According to PBEsol, a phosphorus atom occupying a tellurium lattice site (site 6 of 7) in Zr3TiSeTe7 [P3m1] (1 in every 21 substituted) (remark: doubtful: it includes the strain energy of another functional's geometry) has a ΔE_sub of 0.6 eV.
According to rVV10, a selenium atom occupying a bromine lattice site in Y2O2BrI [P4mm] (1 in every 4 substituted) has a ΔE_sub of 2.6 eV.